## Co5Se8 (I-4m2), neutral antisite Se on the Co sublattice (Se_Co) (4-fold site), 26 atoms per supercell
HSE06 results
DOS within ~0.4 eV of EF: 0.256 states/eV per atom

## La4GeTe3 (Cmmm), substitutional Al impurity at the Ge site (Al_Ge), 1-in-4 replacement
r2SCAN results
DOS within ~0.4 eV of EF: 0.460 states/eV per atom

## paramontroseite VO2 (Pnma)
PBEsol results
DOS within ~0.4 eV of EF: 0.512 states/eV per atom
spin polarisation in the vicinity of the Fermi level: 86.07 %
largest single-site spin moment (m_max): 0.840 Bohr magnetons

## Tl2TcCl6 (Fm-3m), neutral antisite Tc on the Tl sublattice (Tc_Tl), 36 atoms per supercell
r2SCAN results
remark: doubtful: the average over energy may be far from the value at the Fermi level itself, and can even change the other way
DOS within ~0.4 eV of EF: 0.949 states/eV per atom